{"compound": "WRe3S6Te2", "space_group": "P3m1, trigonal", "method": "HSE", "remark": "doubtful: the run may have ended in a false, metastable or unconverged electronic or spin state", "net magnetic moment [μB per atom]": 0.0}
{"compound": "Ag4Pd4Ge", "space_group": "I4/mmm, tetragonal", "system": "on the lattice of Cu4Ag4Ge", "method": "HISS", "remark": "doubtful", "density of states within about 0.2 eV of the Fermi level [states/eV per atom]": 0.309}
{"compound": "Au3Cu5", "space_group": "Cmmm, orthorhombic", "system": "-1.2% biaxial strain in the (001) plane", "method": "EAM (force field)", "lowest optical phonon at the zone centre (negative if imaginary) [cm⁻¹]": 60.19}
{"compound": "YZrIr2Al", "space_group": "I-4m2, tetragonal", "method": "PET-OMat-S (machine-learned potential)", "volume [Å³ per atom]": 20}
{"compound": "Ti2W", "space_group": "I4/mmm, tetragonal", "system": "+1.5% biaxial strain in the (001) plane", "method": "vdW-DF2", "theoretical band gap [eV]": 0.0}
{"compound": "VMoN", "space_group": "P31m, trigonal", "system": "on the lattice of TiMoN", "method": "OFR2", "density of states within about 0.2 eV of the Fermi level [states/eV per atom]": 0.838}
{"compound": "SnC", "space_group": "P42/mnm", "system": "+0.5% uniaxial strain along [001]", "method": "r²SCAN", "lowest optical phonon at the zone centre (negative if imaginary) [cm⁻¹]": 49.79}
{"compound": "Sr6SnSiNF", "space_group": "F-43m, cubic", "method": "r²SCAN", "formation energy [eV per atom]": -1.2}
{"compound": "TaPdAl", "space_group": "I4mm, tetragonal", "method": "GGA-PBEsol", "volume [Å³ per atom]": 15}
{"compound": "Hf3Rh", "space_group": "Fm-3m, cubic", "method": "HISS", "theoretical band gap [eV]": 0.0}
{"compound": "beta-PtO2", "space_group": "Pnnm, orthorhombic", "system": "-4.5% uniaxial strain along [001]", "method": "PET-OMAD-S+D3(BJ) (machine-learned potential)", "energy relative to the unstrained cell [meV/atom]": 23.33, "uniaxial stress, positive in tension [GPa]": -15.75}
{"compound": "ZnAl3", "space_group": "I4/mmm", "method": "HSE", "density of states within about 0.2 eV of the Fermi level [states/eV per atom]": 0.324, "mean Fermi velocity [10⁵ m/s]": 16.22}
{"compound": "Na2PtSe2", "space_group": "Cmc2_1, orthorhombic", "system": "+1.2% uniaxial strain along [010]", "method": "evGW@r2SCAN", "theoretical smallest direct gap [eV]": 2.892}
{"compound": "BaSrMo2O8", "space_group": "Pm, monoclinic", "system": "+1.6% biaxial strain in the (100) plane, other dimensions held", "method": "GGA-PBEsol", "lowest optical phonon at the zone centre (negative if imaginary) [cm⁻¹]": 37.41}
{"compound": "HfSn2S5Se", "space_group": "Cm, monoclinic", "system": "-3% uniaxial strain along [001]", "method": "PET-MAD-S 1.6+D3(BJ) (machine-learned potential)", "energy relative to the unstrained cell [meV/atom]": 2.491, "uniaxial stress, positive in tension [GPa]": -1.210}
{"compound": "Y3Au2Zn", "space_group": "P4/mmm", "method": "rev-vdW-DF2", "remark": "doubtful: it includes the strain energy of another functional's geometry", "formation energy [eV per atom]": -0.8}
{"compound": "Li2HfI6", "space_group": "R-3, rhombohedral", "method": "r2SCAN+D3(BJ)", "hole mass (harmonic mean over directions) [m_e]": 0.709}
{"compound": "SrCaAsCl", "space_group": "R3m", "method": "GGA-PBEsol", "mean electron effective mass [electron masses]": 0.44}
{"compound": "CdAlInO4", "space_group": "Imma, orthorhombic", "method": "LDA", "theoretical band gap [eV]": 1.5}
{"compound": "TiCuAl2", "space_group": "R3m, rhombohedral", "method": "GGA-PBEsol", "volume [Å³ per atom]": 15}
{"compound": "La2CuGe", "space_group": "Fm-3m, cubic", "method": "HISS+SOC", "theoretical band gap [eV]": 0.0}
{"compound": "ordered W0.8Mo0.2", "space_group": "Fmmm, orthorhombic", "method": "EAM (force field)", "remark": "without LO-TO splitting", "highest zone-center phonon frequency [cm⁻¹]": 253}
{"compound": "δ-AuSn", "space_group": "P6_3/mmc, hexagonal", "system": "-1% uniaxial strain along [0001]", "method": "HSE", "lowest optical phonon at the zone centre (negative if imaginary) [cm⁻¹]": 51.21}
{"compound": "Hf2HgI2Br2", "space_group": "C2/m", "system": "on the lattice of Ti2HgI2Br2", "method": "GGA-PBEsol", "theoretical smallest direct gap [eV]": 0.537}